Simulation summary

At the r²SCAN+rVV10 level, Cs2AgBiI6 [I4/m, #87] shows a density ρ of 5.21 g/cc, a decomposition energy (negative if stable) of 9 meV/atom and a cohesive energy of the solid of 2.60 eV/atom.